First-principles data

## La2RhIrGe4 [Amm2]
DFT (r2SCAN) results
partial DOS of La 5d states at EF per eV and La atom: 0.53
partial DOS of La 4f states at EF per eV and La atom: 0.080
partial DOS of Rh 4d states at EF per eV and Rh atom: 0.41
partial DOS of Ir 5d states at EF per eV and Ir atom: 0.43
partial DOS of Ge 4s states at EF per eV and Ge atom: 0.038
partial DOS of Ge 4p states at EF per eV and Ge atom: 0.29

## Al2Fe5SiB2 [No. 6]
DFT (r2SCAN) results
partial DOS of Fe 3d states at EF per eV and Fe atom: 0.51
partial DOS of Al 3p states at EF per eV and Al atom: 0.10
partial DOS of Si 3p states at EF per eV and Si atom: 0.076
partial DOS of B 2p states at EF per eV and B atom: 0.064

## Al3Fe2La [No. 63]
DFT (r2SCAN) results
partial DOS of La 5d states at EF per eV and La atom: 0.62
partial DOS of La 4f states at EF per eV and La atom: 0.072
partial DOS of Fe 3d states at EF per eV and Fe atom: 0.90
partial DOS of Al 3p states at EF per eV and Al atom: 0.21

## Sc5La [No. 155]
DFT (r2SCAN) results
partial DOS of La 5d states at EF per eV and La atom: 1.00
partial DOS of La 4f states at EF per eV and La atom: 0.17
partial DOS of Sc 3d states at EF per eV and Sc atom: 1.24

## TaMgN2 [No. 123]
DFT (r2SCAN) results
partial DOS of Ta 5d states at EF per eV and Ta atom: 0.51
partial DOS of N 2p states at EF per eV and N atom: 0.069

## Mn3Pd4Al [I4/mmm]
DFT (r2SCAN) results
partial DOS of Mn 3d states at EF per eV and Mn atom: 0.24
partial DOS of Pd 4d states at EF per eV and Pd atom: 0.11
partial DOS of Al 3p states at EF per eV and Al atom: 0.43

## Sn6Ni5Mg4 [No. 160]
DFT (r2SCAN) results
partial DOS of Ni 3d states at EF per eV and Ni atom: 0.46
partial DOS of Sn 5s states at EF per eV and Sn atom: 0.049
partial DOS of Sn 5p states at EF per eV and Sn atom: 0.54

## Ga2Ru3Sc [No. 164]
DFT (r2SCAN) results
partial DOS of Sc 3d states at EF per eV and Sc atom: 0.15
partial DOS of Ru 4d states at EF per eV and Ru atom: 1.11
partial DOS of Ga 4s states at EF per eV and Ga atom: 0.028
partial DOS of Ga 4p states at EF per eV and Ga atom: 0.22

## CuMgY2 [No. 63]
DFT (r2SCAN) results
partial DOS of Y 4d states at EF per eV and Y atom: 1.21
partial DOS of Cu 3d states at EF per eV and Cu atom: 0.099

## Al2Rh2CoFeTi2 [No. 115]
DFT (r2SCAN) results
partial DOS of Ti 3d states at EF per eV and Ti atom: 0.21
partial DOS of Fe 3d states at EF per eV and Fe atom: 0.11
partial DOS of Co 3d states at EF per eV and Co atom: 0.20
partial DOS of Rh 4d states at EF per eV and Rh atom: 0.14
partial DOS of Al 3p states at EF per eV and Al atom: 0.11

## PtIr9W2 [No. 123]
DFT (r2SCAN) results
partial DOS of W 5d states at EF per eV and W atom: 0.30
partial DOS of Ir 5d states at EF per eV and Ir atom: 0.55
partial DOS of Pt 5d states at EF per eV and Pt atom: 0.69

## Rh3CaSi7 [No. 167]
DFT (r2SCAN) results
partial DOS of Ca 3d states at EF per eV and Ca atom: 0.21
partial DOS of Rh 4d states at EF per eV and Rh atom: 0.16
partial DOS of Si 3p states at EF per eV and Si atom: 0.20

## tetragonal GeAs
DFT (r2SCAN) results
partial DOS of Ge 4s states at EF per eV and Ge atom: 0.085
partial DOS of Ge 4p states at EF per eV and Ge atom: 0.17
partial DOS of As 4s states at EF per eV and As atom: 0.031
partial DOS of As 4p states at EF per eV and As atom: 0.18

## Eu3Ga2 [C2/c]
DFT (r2SCAN) results
partial DOS of Eu 5d states at EF per eV and Eu atom: 0.53
partial DOS of Eu 4f states at EF per eV and Eu atom: 0.44
partial DOS of Ga 4s states at EF per eV and Ga atom: 0.014
partial DOS of Ga 4p states at EF per eV and Ga atom: 0.53

## Np3Rb4S10 [No. 139]
r2SCAN+rVV10 results
partial DOS of Np 6d states at EF per eV and Np atom: 0.036
partial DOS of Np 5f states at EF per eV and Np atom: 1.06
partial DOS of S 3p states at EF per eV and S atom: 0.31

## AgPt3Ni2 [No. 123]
DFT (r2SCAN) results
partial DOS of Ni 3d states at EF per eV and Ni atom: 1.23
partial DOS of Pt 5d states at EF per eV and Pt atom: 0.57
partial DOS of Ag 4d states at EF per eV and Ag atom: 0.098